DFT results

Calculations on Rh_Ni in a-Ni<sub>50</sub>Ta<sub>50</sub> (average over sites) with RPBE on r²SCAN geometries (remark: not checked against measurements; a learned potential made the glass; only 2 sites gave a value; sites were chosen for an easy hop of the host's atom) yield an impurity–vacancy binding energy with a neighboring V_Ni (positive values mean attraction) of 0.22 eV and an activation barrier for a jump into an adjacent vacant Ni site of 1.37 eV.
With PBEsol on r²SCAN geometries, we obtain for Ir on Ni's site in amorphous Ni55W45 (mean over sites) (remark: not checked against measurements; a learned potential made the glass; sites were chosen for an easy hop of the host's atom) an impurity–vacancy binding energy with a neighboring V_Ni (positive values mean attraction) of 0.06 eV and an activation barrier for a jump into an adjacent vacant Ni site of 0.91 eV.
With RPBE on r²SCAN geometries, we obtain for Ru_Ni in a-Ni<sub>50</sub>Ta<sub>50</sub> (average over sites) (remark: not checked against measurements; a learned potential made the glass; only 2 sites gave a value; sites were chosen for an easy hop of the host's atom) an impurity–vacancy binding energy with a neighboring V_Ni (positive values mean attraction) of 0.23 eV and an activation barrier for a jump into an adjacent vacant Ni site of 1.27 eV.
With DFT (r2SCAN), we obtain for Cu on Ni's site in amorphous Ni55W45 (mean over sites) (remark: not checked against measurements; a learned potential made the glass; only 1 site gave a value; sites were chosen for an easy hop of the host's atom) an impurity–vacancy binding energy with a neighboring V_Ni (positive values mean attraction) of -0.16 eV and an activation barrier for a jump into an adjacent vacant Ni site of 1.78 eV.
Calculations on Al_Ni in a-Ni<sub>55</sub>W<sub>45</sub> (average over sites) with RPBE on r²SCAN geometries (remark: not checked against measurements; a learned potential made the glass; only 2 sites gave a value; sites were chosen for an easy hop of the host's atom) yield an impurity–vacancy binding energy with a neighboring V_Ni (positive values mean attraction) of -0.07 eV.
With RPBE on r²SCAN geometries, we obtain for Mo_Ni in a-Ni<sub>50</sub>Zr<sub>50</sub> (average over sites) (remark: not checked against measurements; a learned potential made the glass; only 1 site gave a value; sites were chosen for an easy hop of the host's atom) an impurity–vacancy binding energy with a neighboring V_Ni (positive values mean attraction) of -0.20 eV and an activation barrier for a jump into an adjacent vacant Ni site of 0.54 eV.
Calculations on W on Ni's site in amorphous Ni50Ta50 (mean over sites) with DFT (r2SCAN) (remark: not checked against measurements; a learned potential made the glass; only 2 sites gave a value; sites were chosen for an easy hop of the host's atom) yield an impurity–vacancy binding energy with a neighboring V_Ni (positive values mean attraction) of 0.19 eV.